Computed values

crystal & space group & method & remark & magnetization M [Bohr magnetons per atom] \\
\hline
Cu$_{4}$(SO$_{4}$)Te & No. 1 & r²SCAN+rVV10 & the magnetic order is undecided & 0.05 \\
Mo$_{3}$C$_{2}$H & No. 189 & r²SCAN & - & 0.24 \\
HfGe$_{4}$Bi$_{5}$ & No. 25 & r²SCAN+rVV10 & - & 0.00 \\
AgTiO$_{2}$ & No. 10 & r²SCAN+U & - & 0.00 \\
K3Na(SeS)(CO3) & P3 & r²SCAN & - & 0.00 \\
Nb2V5Cu3 & P-3m1 & r²SCAN & - & 0.01 \\
MgB$_{4}$O$_{7}$ & No. 45 & r²SCAN+rVV10 & - & 0.00 \\
Ta15MnC16 & Im-3m & r²SCAN & - & 0.00 \\
Cu2MgSnS4 & I-4 & r²SCAN+rVV10 & - & 0.00 \\
BeTa$_{2}$O$_{6}$ & No. 150 & r²SCAN & - & 0.00 \\
Zn$_{2}$O(CN$_{2}$) & No. 129 & r²SCAN+rVV10 & - & 0.00 \\
ScSiBi$_{4}$ & No. 11 & r²SCAN+rVV10 & - & 0.00 \\